crystal & case & theory & remark & O-Zr distance at the transition state (a bond that the reaction forms) [Å] & H-F distance at the transition state (a bond that the reaction forms) [Å] & H-O distance at the transition state (a bond that the reaction breaks) [Å] & F-Zr distance at the transition state (a bond that the reaction breaks) [Å] & lower bound on the transition state's imaginary frequency [cm-1] \\
\hline
β-ZrF4(100) with one added ZrF4 unit & ligand transfer F* + Hacac → acac* + HF, which hands acac to the added Zr atom (originally bonded to 6 F), in-plane supercell area: 1.54 nm2 & r²SCAN+rVV10 & the saddle may be that of another motion & 2.07 & 0.93 & 2.35 & 2.43 & 334 \\